crystal & case & theory & remark & defect-induced shift of the same atom's O K-edge onset [eV] & ΔE_centroid (O K-edge XAS, relative to the same atom without the defect) [eV] \\
\hline
amorphous InGaZnO₄ & O atom (neighbours Zn at 1.94 Å (which has 4 O), In at 2.07 Å (6 O), In at 2.18 Å (6 O), In at 2.34 Å (6 O); 3.59 Å from the defect) at an O vacancy (charge +2; the missing O was bonded to 2 Ga and 1 Zn; nearest metals Zn at 1.9 Å, Ga at 2.1 Å, Ga at 2.7 Å, In at 3.6 Å and Ga at 3.8 Å) & r2SCAN with half a core hole & such values missed their lab check; a learned potential made the glass; includes a lasting rearrangement of the glass & -0.39 & 0.52 \\